First-principles data

[LDA] orthorhombic InGaPAs [Pmm2, #25], neutral antisite P on the As sublattice, 32-atom supercell, elemental reference states (remark: doubtful: it includes the strain energy of another functional's geometry): formation energy = -0.04 eV